Formula, Symmetry, System, Functional, Remark, Result, lab value
Fe4N, Pm-3m, -, SevenNet-l3i5 (machine-learned potential), -, polycrystalline longitudinal elastic wave velocity v_l 8.939 km s⁻¹; shear sound speed (polycrystalline) 2.655 km s⁻¹; Debye temperature (elastic) 416.5 K, -
"manganese(II,III) oxide", "Fdd2, no. 43", "-2.4% uniaxial strain along [001], other dimensions held", DFT (PBEsol), -, magnetization M 0.0 μ_B/atom, unstrained Mn3O4 (spinel): saturation moment per atom 0.264 μB
Cd6S3SeTe2, P3m1, +1% biaxial strain in the (11-20) plane, PET-OMat-S (machine-learned potential), -, volume per atom 30 Å^3/atom, -
CdIn2GeO6, P-6m2, -, DFT (PBEsol), -, theoretical energy band gap 0.0 eV, -
SnTiPb₂O₆, "I4/m, no. 87", -, DFT-LDA, -, volume per atom 12 Å^3/atom, -
ZnSnS₂, "P-6m2, no. 187", -, rVV10, -, ΔH_f -0.6 eV per atom, -
MnTi2O4, Fd-3m, -, r2SCAN meta-GGA, -, maximum site-projected spin moment 4.390 μ_B, -
ZnInSiN₃, "Cc, no. 9", +1.2% biaxial strain in the (001) plane, HSE06@PBE, -, theoretical energy band gap 2.8 eV, -
SiGe, "P3m1, no. 156", at 4 GPa, DFT-LDA, -, lowest Γ-point phonon frequency excluding acoustic modes (imaginary reported as negative) 55.29 cm⁻¹, -
SnPdCuAg, "R3m, no. 160", -, PET-OMat-S (machine-learned potential), -, single-crystal elastic constant C11 146.1 GPa; single-crystal elastic constant C12 106.5 GPa; single-crystal elastic constant C13 69.69 GPa; single-crystal elastic constant C33 167.1 GPa; single-crystal elastic constant C44 6.36 GPa, -
AlGa₃O₆, "R3, no. 146", -2.4% uniaxial strain along [1-100], DFT (PBEsol), -, E(ε) − E(0) 5.594 meV atom⁻¹; uniaxial normal stress (compression negative) -7.766 GPa, -
YH₂Cl, "P6/mmm, no. 191", -, DFT (PBE), -, single-crystal elastic constant C33 214.9 GPa; single-crystal elastic constant C44 4.72 GPa; ν (Hill average) 0.313, -
InGaS2, -, sheet, MS2, doubtful, conduction band minimum below the vacuum level 4.3 eV, -
hexagonal nickel(II) telluride, -, "-3% uniaxial strain along [0001], other dimensions held", PET-OMat-S (machine-learned potential), -, lowest Γ-point phonon frequency excluding acoustic modes (imaginary reported as negative) 100.8 cm⁻¹, -
TiSiC₂, "P3m1, no. 156", +4.5% uniaxial strain along [1-100], PET-OMAD-S (machine-learned potential), -, E(ε) − E(0) 18.39 meV atom⁻¹; uniaxial normal stress (compression negative) 11.23 GPa, -
CuCo, "P6₃/mmc, no. 194", -, LAK, -, theoretical energy band gap 0.0 eV, -